crystal; symmetry; case; functional; remark; density of states at the Fermi level [states/eV per atom]
rutile platinic oxide; P42/mnm; -; PBEsol; -; 0.508
Al3NSb2; P3m1; -3.6% biaxial strain in the (0001) plane, other dimensions held; PBEsol+D3(BJ); doubtful; 0.397